Computed values

Crystal  Symmetry  System  Functional  Remark  Result
amorphous InGaO_x (In/Ga = 1/2)  -  O atom (bonded to 1 In and 2 Ga; 3.84 Å from the defect) at an O vacancy holding one H (charge +1; as H on metal; the missing O was bonded to 2 Ga; nearest metals Ga at 1.8 Å, Ga at 2.0 Å, Ga at 2.7 Å, In at 3.3 Å and In at 3.6 Å)  HSE06 on r2SCAN geometries  such values missed their lab check; a learned potential made the glass  C_Q (e²qQ/h) of ¹⁷O 5.38 MHz
gas-phase abstraction Rh(MeCp)(chd) + Cl → Rh(cyclo[CH2CHCHCHCHCH])(MeCp) + HCl  -  chd: 1,3-cyclohexadiene  r2SCAN-D4//ωB97X-D3(BJ)  the same calculation in ωB97M-V missed its lab check on transition metals' reaction enthalpies  enthalpy of reaction at 298 K -93.6 kJ/mol
Mo3Al  No. 223  C_i migration  RPBE on rescaled r2SCAN geometries  not checked against measurements  migration barrier for 3D diffusion without ZPE correction 0.60 eV; 3D diffusion barrier with r2SCAN zero-point correction 0.57 eV
gas-phase oxidative addition MoHCp(CO)2 + HCl → MoH2CpCl(CO)2  -  -  ωB97X-D3(BJ)  -  Hirshfeld charge of Mo in the first reactant 0.36 e; length of the reacting Cl–H bond in the second reactant 1.28 Å; Mayer's bond order for the reacting chlorine-hydrogen bond in the second-listed reactant 0.99; q(Cl) (Hirshfeld, second reactant) -0.13 e
w-Al0.75Sc0.25N:(Ca,O) with Ca substituting 2.08% of cations and O substituting 2.08% of anions  -  unstressed, one Al35Sc12CaN47O SQS, uniform polarity inversion across the flat-layer hexagonal state  HSE06 on r2SCAN+rVV10 geometries  -  computed energy band gap (at the transition state) 3.13 eV
hydroxylated α-Al2O3(0001) slab carrying 15.3 bridging OH groups per square nanometer of surface  -  surface O atom (bonded to 2 Al, and to Al of the adsorbate; level with the adsorbate-free surface's top heavy atom; one of 2 alike) beside the adsorbed product of the step O-H* + O-AlEt2* → (O)2AlEt* + C2H6 (earlier: AlEt3 monomer binds at O-H and loses Et as C2H6), surface coverage 0.73 nm⁻²  r2SCAN ΔSCF on r2SCAN+rVV10 geometries  its lab check passed, but had no case like this; the product may have lower forms  O 1s binding energy (referenced to the vacuum level of the adsorbate-free surface, calibrated to one measured line) 534.07 eV; O 1s binding energy shift relative to the substrate peak -0.17 eV; O 1s initial-state shift vs. the substrate line -0.59 eV; final-state component of the O 1s CLS (referenced to the substrate line) 0.42 eV
Si(001)–HfO2 interface  -  Si dangling bond (backed by two Si and one O) (charge +1; 0.9 Å into the Si from the interface; nearest its centre are Si at 0.0 Å, O at 1.6 Å and Si at 2.3 Å) in a stack  PBEsol on HSE06 geometries  atoms' shifts narrowly missed their lab check; one small model of the interface  initial-state contribution to the defect-induced Si 2p binding-energy shift ΔEB, averaged over 2 atoms at a distance of 4.0 Å from the defect center 0.28 eV; initial-state shift in the 1s binding energy of one oxygen atom caused by the defect centered 4.0 Å away 0.22 eV
alpha-quartz SiO2  No. 154  Hf–S complex (Hf_Si–S_O), charge +3, spin 1/2, about C1 symmetry, nucleus: Hf with 6 O at 1.89 to 2.56 Å, part of the defect, 3.84 Å from the atom with the most spin  DD-PBE0 on HSE06 geometries  -  spin density integrated over the atom's Voronoi cell 0.002 electrons
intermediate of the gas-phase ligand exchange AlF3 + Al(N(CH3)2)3 → Al(N(CH3)2)F2 + Al(N(CH3)2)2F  -  in the singlet state, with the new bonds and those yet to be cleaved  ωB97X-D3(BJ)  -  r_Al–F (bond formed during the reaction) 1.86 Å; Mayer bond order of the Al–F bond formed in the reaction 0.51
amorphous Ga-Zn oxide (Ga:Zn = 5:1)  -  O atom (bonded to 3 Ga; 2.90 Å from the defect) at interstitial H (charge -1; as H on metal; nearest metals Ga at 1.6 Å, Ga at 2.3 Å, Ga at 2.8 Å, Ga at 2.9 Å and Zn at 3.0 Å)  LAK on r2SCAN geometries  such values missed their lab check; a learned potential made the glass; usually not the lowest form at this charge  C_Q (e²qQ/h) of ¹⁷O 5.70 MHz
reaction (CH3)2NNH2* → N(CH3)2* + NH2* on Ru(0001) precovered with 3.1 Me-amd per nm²  -  1.59 nm² cell, Me-amd: N,N'-dimethylacetamidinate  rev-vdW-DF2  this method missed its lab check on clean surfaces' barriers; the barrier may be too high, as the path starts above the reactants' lowest state  Ea from the adsorbed reactant 1.00 eV; transition-state energy referenced to the vapour-phase reactant 0.65 eV
wurtzite AlN  P63mc  S on N's site next to Si on Al's site, charge +1, spin 1/2, about Cs symmetry, nucleus: Si with 3 N at 1.77 to 1.78 Å and 1 S at 2.30 Å, part of the defect and with the most spin  DD-PBE0 on HSE06 geometries  -  spin density integrated over the atom's Voronoi cell 0.382 electrons
aqueous conversion of [Cd(C4H4O6)(OH)(H2O)2]⁻ (distorted octahedral, singlet, ligand bound by 2 alcohol OH and 1 carboxyl O, protonated at coordinated alcohol O ×2) to [Cd(C4H4O6)(OH)(H2O)]⁻ (tetrahedral, singlet, ligand bound by 1 alcohol OH and 1 carboxyl O, protonated at alcohol O and coordinated alcohol O)  -  balanced by liquid water; ligand, in any protonation state: L-tartrate  PBE0-D3(BJ)/SMD//B3LYP-D4 with no outer waters  not checked against measurements  ΔG° at 25 °C -2.1 kJ/mol
WC  No. 187  Pt replacing W (Pt_W)  r²SCAN  not checked against measurements  heat of solution of platinum (references: bulk Pt and bulk W) 3.35 eV
amorphous GaZnO_x (Ga/Zn = 1/2)  -  Zn atom (bonded to 4 O; 3.61 Å from the defect) at an O vacancy holding one H (charge +1; as H on metal; the missing O was bonded to 1 Ga and 3 Zn; nearest metals Ga at 1.9 Å, Zn at 2.0 Å, Zn at 2.5 Å, Zn at 2.6 Å and Zn at 3.5 Å)  r²SCAN  not checked against measurements; a learned potential made the glass; without the cell's charged background, about 0.2 eV higher per unit of positive charge; with the core hole its sign may differ  Zn 1s XPS binding energy shift (initial-state approximation) referenced to the mean of all Zn sites in the defect-free film 0.20 eV; initial-state contribution to the Zn 1s binding energy shift, referenced to the same atom with no defect present -0.07 eV
O vacancy near the SiO2/4H-SiC interface on the polar basal-plane faces  -  1.2 Å into the amorphous SiO2 from interface 2, the C face, (000-1), of 4H-SiC against SiO2, total charge 0, reaction: Si-Si + H2O → Si-OH + H-Si  r²SCAN  one path at one site in one model; the top is that of the reactants' approach, before the bond breaks; the bond breaks after this top; only H's modes are counted, with one too many at the saddle; not checked against measurements  ZPE(TS) − ZPE(initial state), H isotope 0.000 eV; forward-barrier shift from zero-point motion with deuterium 0.000 eV; ZPE correction to the reverse activation energy (H) 0.064 eV; zero-point vibrational energy correction to the reverse activation barrier, deuterium isotope 0.045 eV; ZPE correction to ΔE_rxn with ordinary hydrogen (protium) -0.064 eV; reaction-energy shift from zero-point motion for ²H -0.046 eV